Compound; Symmetry; Functional; Remark; Mixing enthalpy with respect to R3m Ag2CuAl4 and R3m Ni2CuAl4 [meV per atom]
monoclinic Al8Cu2Ag3Ni; Pm; mBEEF; doubtful: it includes the strain energy of another functional's geometry; 13.39